Simulation summary

When PtSnSe4 [P2/m, #10] is calculated with r2SCAN+rVV10, the number of electrons in occupied 5d states per Pt atom is 8.4, the mean energy of the filled platinum 5d states measured from the valence band edge is -4.23 eV, the number of electrons in occupied 5s states per Sn atom is 1.3, the mean energy of the filled tin 5s states measured from the valence band edge is -7.96 eV, the number of electrons in occupied 5p states per Sn atom is 2.1 and the number of electrons in occupied 4p states per Se atom is 4.4.